Simulation summary

1. FeSc7W12O48 in P1: r²SCAN shear modulus μ 25 GPa, E-modulus 61 GPa
2. Sc3ZrO in Cm, #8: r2SCAN+rVV10 shear modulus μ 50 GPa, E-modulus 126 GPa
3. LaCoAsH in P4/nmm: r²SCAN shear modulus μ 55 GPa, E-modulus 135 GPa
4. Ba2BiInS5 in Cmc21, #36: r²SCAN shear modulus μ 21 GPa, E-modulus 55 GPa
5. Th3Pd4 in R-3, #148: r2SCAN+rVV10 shear modulus μ 20 GPa, E-modulus 56 GPa
6. Nb2Se9 in P-1, #2: r2SCAN+rVV10 shear modulus μ 12 GPa, E-modulus 30 GPa
7. Sr4Ta3O10 in I4/mmm, #139: r2SCAN+rVV10 shear modulus μ 78 GPa, E-modulus 204 GPa
8. MnP-type MoAs in Pnma: PBEsol shear modulus μ 91 GPa, E-modulus 236 GPa